DFT results

## germanium, Bi–C complex (Bi_Ge–C_Ge), at the measured lattice, charge +1, atom: Ge with 1 C at 2.08 Å and 3 Ge at 2.48 to 2.50 Å, 2.1 Å from the defect
HSE06 ΔSCF on r²SCAN geometries results
remark: such values missed their lab check; one k-point can split like atoms by about 0.3 eV
Ge 2p binding energy shift with respect to the pristine bulk: 0.56 eV

## GeO2-on-germanium system with (001) substrate orientation, Ge atom (bonded to 3 O at 1.75 to 1.76 Å and 1 Ge at 2.47 Å; 1.4 Å from the defect's centre; 1.0 Å into the amorphous GeO2 from the interface) at an O vacancy (charge 0; 0.1 Å into the amorphous GeO2 from the interface) in a stack
HSE06 ΔSCF results
remark: atoms' shifts narrowly missed their lab check; one small model of the interface
Ge 2p core-level shift relative to the same atom in the defect-free structure: -0.71 eV

## SiO2/Si0.75Ge0.25(001) stack with the Si0.75Ge0.25 coherently strained to silicon, Ge atom (bonded to 3 Si at 2.41 to 2.53 Å and 1 Ge at 2.43 Å; 3.6 Å from the defect's centre; 6.5 Å into the Si0.75Ge0.25 from the other interface) at a Si vacancy (charge 0; 8.9 Å into the Si0.75Ge0.25 from the interface) in a stack
PBEsol ΔSCF on HSE06 geometries results
remark: atoms' shifts narrowly missed their lab check; one small model of the interface; the alloy is an ordered stand-in
Ge 2p core-level shift relative to the same atom in the defect-free structure: -0.03 eV
initial-state Ge 2p binding energy shift relative to the same atom in the defect-free structure: 0.04 eV
screening part of the defect-induced Ge 2p core-level shift (same atom, with vs. without the defect): -0.07 eV

## pseudomorphic Si0.5Ge0.5 layer on the Si(001) substrate, Ge atom (bonded to 1 Si at 2.41 Å and 2 Ge at 2.46 to 2.52 Å; 2.1 Å from the defect's centre; 6.2 Å into the Si0.5Ge0.5 from the interface) at a Si vacancy (charge -1; spin moment 1 μB; 4.9 Å into the Si0.5Ge0.5 from the interface) in a stack
HSE06 ΔSCF results
remark: atoms' shifts narrowly missed their lab check; one small model of the interface; the mean of any spin-split line
Ge 2p core-level shift relative to the same atom in the defect-free structure: -0.73 eV

## HfO2/SiO2 on Si0.75Ge0.25(001) pseudomorphically strained to Si, Ge atom (bonded to 3 Si at 2.40 to 2.48 Å; 2.0 Å from the defect's centre; 7.4 Å into the Si0.75Ge0.25 from the Si0.75Ge0.25/SiO2 interface at the channel's lower face) at a Si vacancy (charge -1; spin moment 1 μB; 7.3 Å into the Si0.75Ge0.25 from the Si0.75Ge0.25/SiO2 interface at the channel's upper face) in a stack
PBEsol ΔSCF on HSE06 geometries results
remark: atoms' shifts narrowly missed their lab check; one small model of the interface; the alloy is an ordered stand-in; the mean of any spin-split line
Ge 2p core-level shift relative to the same atom in the defect-free structure: -0.82 eV

## bixbyite yttrium(III) oxide, Al–Ge complex (Al_Y–Ge_Y), charge -1, on the Y site with 6 O at 2.25 to 2.33 Å and the Y site with 6 O at 2.28 Å, atom: Ge with 3 O at 1.90 to 2.04 Å, part of the defect
HSE06 ΔSCF on r²SCAN geometries results
remark: such values missed their lab check
Ge 2p core-level binding energy shift relative to substitutional Ge on the Y site in charge state +1: -2.02 eV